First-principles data

Within r²SCAN+D3(BJ), monoclinic C16H6N4O4 in P2_1 (at 1.5 GPa) (remark: without LO-TO splitting) is found to have a highest optical phonon frequency at Γ of 3299 cm⁻¹.
tetragonal Cu-Co-Sn compound CuCoSn4 in I422 was studied in PET-OMat-S (machine-learned potential) (remark: without LO-TO splitting), where its highest optical phonon frequency at Γ equals 169 cm⁻¹.
Within PET-OMat-S (machine-learned potential), tetragonal Ti-Fe-Co compound Ti2FeCo9 in P4/mmm (remark: without LO-TO splitting) is found to have a highest optical phonon frequency at Γ of 281 cm⁻¹.
tetragonal Pd-Ag-Al-Zn compound Pd4Ag2AlZn in P4/mmm was studied in PET-MAD-S 1.6 (machine-learned potential) (remark: without LO-TO splitting), where its highest optical phonon frequency at Γ equals 289 cm⁻¹.
tetragonal Zr-W-Al compound Zr2WAl2 in P4/mbm was studied in DFT-HSE06 (remark: without LO-TO splitting), where its highest optical phonon frequency at Γ equals 450 cm⁻¹.
rhombohedral Zn4MgSeTe4 in R3m was studied in PET-OMat-S+D3(BJ) (machine-learned potential) (remark: without LO-TO splitting), where its highest optical phonon frequency at Γ equals 302 cm⁻¹.
Within PET-OMat-S (machine-learned potential), cubic lead molybdenum fluoride (PbMoF6) in Fm-3m (remark: without LO-TO splitting) is found to have a highest optical phonon frequency at Γ of 570 cm⁻¹.
Within r²SCAN+rVV10, ludlockite Fe4PbAs10O22 ((001)-plane biaxial strain: -1%) (remark: not the ground state; without LO-TO splitting) is found to have a highest optical phonon frequency at Γ of 806 cm⁻¹.